Computed values

formula, system, method, remark, result
nitrogen–molybdenum neutral-atom pair in isolation, "lowest-lying state found, central collision (b = 0), energy in the centre-of-mass frame", scalar-relativistic LDA, not checked against measurements, minimum approach distance at an energy of 1 eV 1.234 angstrom; minimum approach distance at an energy of 3 eV 1.203 angstrom; minimum approach distance at an energy of 10 eV 1.124 angstrom; minimum approach distance at an energy of 30 eV 0.996 angstrom; minimum approach distance at an energy of 100 eV 0.812 angstrom; minimum approach distance at an energy of 300 eV 0.625 angstrom
calcium–manganese neutral-atom pair in isolation, "lowest-lying state found, central collision (b = 0), energy in the centre-of-mass frame", scalar-relativistic Hartree-Fock, not checked against measurements, minimum approach distance at an energy of 1000 eV 0.4948 angstrom; minimum approach distance at an energy of 3000 eV 0.3306 angstrom
xenon–iridium neutral-atom pair in isolation, "lowest-lying state found, central collision (b = 0), energy in the centre-of-mass frame", scalar-relativistic LDA, "not checked against measurements; lacks spin-orbit coupling, which matters here", minimum approach distance at an energy of 1 eV 2.047 angstrom; minimum approach distance at an energy of 3 eV 1.940 angstrom; minimum approach distance at an energy of 10 eV 1.754 angstrom; minimum approach distance at an energy of 30 eV 1.532 angstrom; minimum approach distance at an energy of 100 eV 1.267 angstrom
oxygen–osmium neutral-atom pair in isolation, "lowest-lying state found, central collision (b = 0), energy in the centre-of-mass frame", scalar-relativistic CCSD(T), not checked against measurements, minimum approach distance at an energy of 300 eV 0.679 angstrom; minimum approach distance at an energy of 1000 eV 0.4825 angstrom; minimum approach distance at an energy of 3000 eV 0.328 angstrom
sodium–gallium neutral-atom pair in isolation, "lowest-lying state found, central collision (b = 0), energy in the centre-of-mass frame", scalar-relativistic PBE0, not checked against measurements, minimum approach distance at an energy of 1000 eV 0.438 angstrom; minimum approach distance at an energy of 3000 eV 0.2886 angstrom
niobium–molybdenum neutral-atom pair in isolation, "lowest-lying state found, central collision (b = 0), energy in the centre-of-mass frame", scalar-relativistic CCSD(T), not checked against measurements, minimum approach distance at an energy of 30 eV 1.320 angstrom; minimum approach distance at an energy of 100 eV 1.111 angstrom; minimum approach distance at an energy of 300 eV 0.903 angstrom; minimum approach distance at an energy of 1000 eV 0.666 angstrom; minimum approach distance at an energy of 3000 eV 0.4729 angstrom
aluminum–vanadium neutral-atom pair in isolation, "lowest-lying state found, central collision (b = 0), energy in the centre-of-mass frame", scalar-relativistic Hartree-Fock, not checked against measurements, minimum approach distance at an energy of 1 eV 2.173 angstrom; minimum approach distance at an energy of 3 eV 1.876 angstrom; minimum approach distance at an energy of 10 eV 1.519 angstrom; minimum approach distance at an energy of 30 eV 1.211 angstrom; minimum approach distance at an energy of 100 eV 0.919 angstrom; minimum approach distance at an energy of 300 eV 0.657 angstrom
an isolated pair of neutral Se and Cs atoms, "lowest electronic state found, head-on collision, by centre-of-mass energy", scalar-relativistic Hartree-Fock, not checked against measurements, minimum approach distance at an energy of 1 eV 2.338 angstrom; minimum approach distance at an energy of 3 eV 2.169 angstrom; minimum approach distance at an energy of 10 eV 1.876 angstrom; minimum approach distance at an energy of 30 eV 1.564 angstrom; minimum approach distance at an energy of 100 eV 1.231 angstrom; minimum approach distance at an energy of 300 eV 0.942 angstrom
bromine–niobium neutral-atom pair in isolation, "lowest-lying state found, central collision (b = 0), energy in the centre-of-mass frame", scalar-relativistic CCSD(T), "not checked against measurements; less sure, as one determinant describes the pair poorly", minimum approach distance at an energy of 1 eV 1.852 angstrom; minimum approach distance at an energy of 3 eV 1.781 angstrom; minimum approach distance at an energy of 10 eV 1.627 angstrom
calcium–zirconium neutral-atom pair in isolation, "lowest-lying state found, central collision (b = 0), energy in the centre-of-mass frame", scalar-relativistic MP2, not checked against measurements, minimum approach distance at an energy of 3 eV 1.925 angstrom; minimum approach distance at an energy of 10 eV 1.643 angstrom; minimum approach distance at an energy of 30 eV 1.365 angstrom; minimum approach distance at an energy of 100 eV 1.065 angstrom; minimum approach distance at an energy of 300 eV 0.814 angstrom; minimum approach distance at an energy of 1000 eV 0.564 angstrom
an isolated pair of neutral C and K atoms, "lowest electronic state found, head-on collision, by centre-of-mass energy", scalar-relativistic LDA, not checked against measurements, minimum approach distance at an energy of 1000 eV 0.3166 angstrom; minimum approach distance at an energy of 3000 eV 0.188 angstrom
gallium–rubidium neutral-atom pair in isolation, "lowest-lying state found, central collision (b = 0), energy in the centre-of-mass frame", scalar-relativistic CCSD(T), not checked against measurements, minimum approach distance at an energy of 1000 eV 0.608 angstrom; minimum approach distance at an energy of 3000 eV 0.4226 angstrom